DFT results

[PET-OMat-S (machine-learned potential)] tetragonal Ir1 Rh1 W2 (P4/mmm, No. 123): shear modulus (Hill average) = 163.5 GPa, Young's modulus (Hill average) = 416.5 GPa, elastic constant C11 = 616.2 GPa, elastic constant C12 = 95.51 GPa, elastic constant C13 = 207.2 GPa, elastic constant C33 = 509.1 GPa
[PET-OMat-S (machine-learned potential)] La3In2 (Immm): shear modulus (Hill average) = 16.99 GPa, Young's modulus (Hill average) = 44.33 GPa, Poisson's ratio (Hill average) = 0.304, longitudinal speed of sound in a polycrystal = 3.029 km/s, transverse speed of sound in a polycrystal = 1.606 km/s, elastic Debye temperature = 167.3 K
[SevenNet-0 (machine-learned potential)] tetragonal Ga2 Mo1 Ti3 (P4/mmm, No. 123): shear modulus (Hill average) = 20.76 GPa, Young's modulus (Hill average) = 59.09 GPa, elastic constant C11 = 146.0 GPa, elastic constant C12 = 128.9 GPa, elastic constant C13 = 111.4 GPa, elastic constant C33 = 156.8 GPa
[vdW-DF2] tetragonal Br1 H8 I1 N2 (P4mm, No. 99): shear modulus (Hill average) = 6.66 GPa, Young's modulus (Hill average) = 16.90 GPa, energy of mixing from H4NI and H4NBr in the P4/nmm structure = 3.629 meV/atom, Poisson's ratio (Hill average) = 0.270
[r²SCAN] orthorhombic Nb1 Ru1 Ta1 (Fmm2, No. 42): shear modulus (Hill average) = 66.88 GPa, Young's modulus (Hill average) = 183.4 GPa, energy of mixing from Ta2Ru and Nb2Ru in the I4/mmm structure = -1.682 meV/atom, Poisson's ratio (Hill average) = 0.371, longitudinal speed of sound in a polycrystal = 5.099 km/s, transverse speed of sound in a polycrystal = 2.307 km/s
[PET-OMat-S (machine-learned potential)] tetragonal Ag1 Al3 Cu1 (I4mm, No. 107): shear modulus (Hill average) = 10.69 GPa, Young's modulus (Hill average) = 30.88 GPa, elastic constant C11 = 134.4 GPa, elastic constant C12 = 83.61 GPa, elastic constant C13 = 68.95 GPa, elastic constant C33 = 129.7 GPa
[r²SCAN] tetragonal Br2 C4 Cs2 N4 Ni1 Pd1 (I4/mmm, No. 139): shear modulus (Hill average) = 11.88 GPa, Young's modulus (Hill average) = 31.87 GPa, elastic constant C11 = 94.12 GPa, elastic constant C12 = 69.42 GPa, elastic constant C13 = 7.88 GPa, elastic constant C33 = 28.78 GPa
[PET-MAD-S 1.6 (machine-learned potential)] rhombohedral ordered Zr0.5Ti0.5PtSi (R3m, No. 160): shear modulus (Hill average) = 66.22 GPa, Young's modulus (Hill average) = 176.0 GPa, elastic constant C11 = 269.8 GPa, elastic constant C12 = 127.1 GPa, elastic constant C13 = 119.7 GPa, elastic constant C33 = 268.4 GPa
[MACE-MPA-0 (machine-learned potential)] LaPd2Rh2Hg (Imm2): shear modulus (Hill average) = 33.94 GPa, Young's modulus (Hill average) = 92.44 GPa, highest zone-centre vibration of the computed cell = 215.3 cm⁻¹, energy of mixing from LaPd4Hg and LaRh4Hg in the F-43m structure = 29.69 meV/atom, Poisson's ratio (Hill average) = 0.362, longitudinal speed of sound in a polycrystal = 3.755 km/s
[PET-MAD-S 1.6+D3(BJ) (machine-learned potential)] orthorhombic Ag1 In1 Se3 Sn1 (Cmcm, No. 63): shear modulus (Hill average) = 19.76 GPa, Young's modulus (Hill average) = 50.78 GPa, Poisson's ratio (Hill average) = 0.285, longitudinal speed of sound in a polycrystal = 3.180 km/s, transverse speed of sound in a polycrystal = 1.744 km/s, elastic Debye temperature = 199.0 K
[MACE-MPA-0+D3(BJ) (machine-learned potential)] monoclinic ordered HfS0.5Se1.5 (P21/m, No. 11): shear modulus (Hill average) = 26.48 GPa, Young's modulus (Hill average) = 63.46 GPa, Poisson's ratio (Hill average) = 0.198
[PET-MAD-S 1.6 (machine-learned potential)] monoclinic Cu2 Hf1 Rb2 Te4 (C2/m, No. 12): shear modulus (Hill average) = 19.38 GPa, Young's modulus (Hill average) = 48.67 GPa, Poisson's ratio (Hill average) = 0.256
[MACE-MPA-0 (machine-learned potential)] monoclinic ordered Rb4PtAs1.5P0.5 (Cm, No. 8): shear modulus (Hill average) = 4.38 GPa, Young's modulus (Hill average) = 11.88 GPa, highest zone-centre vibration of the computed cell = 345.2 cm⁻¹, energy of mixing from Rb4PtAs2 and Rb4PtP2 in the R-3m structure = 0.183 meV/atom, Poisson's ratio (Hill average) = 0.356, longitudinal speed of sound in a polycrystal = 2.251 km/s
[r²SCAN] rhombohedral As1 Au3 K1 Na2 P1 (R3m, No. 160): shear modulus (Hill average) = 13.59 GPa, Young's modulus (Hill average) = 36.04 GPa, energy of mixing from KNa2Au3As2 and KNa2Au3P2 in the R-3m structure = 0.218 meV/atom, Poisson's ratio (Hill average) = 0.326, longitudinal speed of sound in a polycrystal = 2.778 km/s, transverse speed of sound in a polycrystal = 1.413 km/s
[MACE-MPA-0 (machine-learned potential)] tetragonal Ag1 As4 Cu3 O4 Th4 (I-42m, No. 121): shear modulus (Hill average) = 59.35 GPa, Young's modulus (Hill average) = 154.0 GPa, highest zone-centre vibration of the computed cell = 473.4 cm⁻¹, energy of mixing from ThCuAsO and ThAgAsO in the P4/nmm structure = 11.26 meV/atom, Poisson's ratio (Hill average) = 0.297, longitudinal speed of sound in a polycrystal = 4.604 km/s
[SevenNet-0 (machine-learned potential)] monoclinic C8 Hf1 Mo2 Ta1 Zr4 (C2/m, No. 12): shear modulus (Hill average) = 117.2 GPa, Young's modulus (Hill average) = 305.5 GPa, highest zone-centre vibration of the computed cell = 659.9 cm⁻¹, energy of mixing from Zr2TaMoC4 and Zr2HfMoC4 in the P2/m structure = -1.255 meV/atom, Poisson's ratio (Hill average) = 0.304, longitudinal speed of sound in a polycrystal = 6.920 km/s
[PET-OMat-S (machine-learned potential)] ScRuIn (I4mm): shear modulus (Hill average) = 57.67 GPa, Young's modulus (Hill average) = 147.7 GPa, elastic constant C11 = 182.8 GPa, elastic constant C12 = 89.36 GPa, elastic constant C13 = 85.90 GPa, elastic constant C33 = 133.9 GPa
[PET-OMAD-S (machine-learned potential)] tetragonal Pt5 Zn4 Zr1 (P4/mmm, No. 123): shear modulus (Hill average) = 60.02 GPa, Young's modulus (Hill average) = 162.0 GPa, elastic constant C11 = 253.2 GPa, elastic constant C12 = 125.2 GPa, elastic constant C13 = 162.5 GPa, elastic constant C33 = 211.8 GPa
[PET-MAD-S 1.6 (machine-learned potential)] ScZrCu4Ga2 (P-6m2): shear modulus (Hill average) = 56.88 GPa, Young's modulus (Hill average) = 146.4 GPa, elastic constant C11 = 197.5 GPa, elastic constant C12 = 91.10 GPa, elastic constant C13 = 69.39 GPa, elastic constant C33 = 178.4 GPa
[PET-OMAD-S (machine-learned potential)] orthorhombic ordered La2YSb1.5P0.5 (Amm2, No. 38): shear modulus (Hill average) = 28.26 GPa, Young's modulus (Hill average) = 72.90 GPa, highest zone-centre vibration of the computed cell = 215.8 cm⁻¹, energy of mixing from La2YSb2 and La2YP2 in the P4/mbm structure = 9.890 meV/atom, Poisson's ratio (Hill average) = 0.290, longitudinal speed of sound in a polycrystal = 3.844 km/s
[r²SCAN] Rb2In2As2O (C2/m): shear modulus (Hill average) = 18.64 GPa, Young's modulus (Hill average) = 46.15 GPa, Poisson's ratio (Hill average) = 0.238, longitudinal speed of sound in a polycrystal = 3.348 km/s, transverse speed of sound in a polycrystal = 1.964 km/s, elastic Debye temperature = 214.0 K
[SevenNet-0 (machine-learned potential)] tetragonal Rh4 Ru1 (I4/m, No. 87): shear modulus (Hill average) = 46.18 GPa, Young's modulus (Hill average) = 130.3 GPa, elastic constant C11 = 292.0 GPa, elastic constant C12 = 212.1 GPa, elastic constant C13 = 227.3 GPa, elastic constant C33 = 281.6 GPa
[MACE-MPA-0 (machine-learned potential)] tetragonal S1 Sc1 Zr1 (P4/nmm, No. 129): shear modulus (Hill average) = 38.58 GPa, Young's modulus (Hill average) = 100.6 GPa, elastic constant C11 = 126.2 GPa, elastic constant C12 = 80.27 GPa, elastic constant C13 = 58.06 GPa, elastic constant C33 = 126.5 GPa
[PET-OMat-S (machine-learned potential)] cubic Fe1 Mo1 Ta2 (Fm-3m, No. 225): shear modulus (Hill average) = 99.57 GPa, Young's modulus (Hill average) = 259.6 GPa, elastic constant C11 = 397.4 GPa, elastic constant C12 = 131.4 GPa, elastic constant C44 = 81.90 GPa, Poisson's ratio (Hill average) = 0.303